InSbS3 in C2/m, freestanding sheet, layer count 1 | HISS | calculated band gap E_g: 2.2 eV
Rh4ZnGe2 in P4/mmm, In substituting for Zn, 1 in 4 | WC | N(E) within ~0.4 eV of E_F: 0.342 states/eV per atom